{"compound": "reaction Ir(acac)* → Ir* + acac* on Al/Ir-terminated IrAl(110)", "system": "acac: acetylacetonate", "method": "rev-vdW-DF2", "remark": "the saddle is mainly another motion than the bond's breaking", "length of the breaking Ir-O bond in the transition state [Å]": 4.06, "ν_imag of the transition state (magnitude, slab frozen) [cm-1]": 66, "Bader charge on the adsorbate in the transition state (net) [e]": -2.12, "zero-point vibrational energy correction to the forward reaction barrier [eV]": -0.02}
{"compound": "reaction IrO(EtCp)* → Ir(EtCp)* + O* on Ir(211)", "method": "rev-vdW-DF2", "length of the breaking Ir-O bond in the transition state [Å]": 2.45, "ν_imag of the transition state (magnitude, slab frozen) [cm-1]": 167, "Bader charge on the adsorbate in the transition state (net) [e]": -0.66, "zero-point vibrational energy correction to the forward reaction barrier [eV]": -0.03}